{"compound": "Sr5Fe3F19", "space_group": "Cc", "method": "HSE", "calculated band gap [eV]": 4.9}
{"compound": "KCrCl2F", "space_group": "P4/mmm", "method": "HSE", "calculated band gap [eV]": 1.4}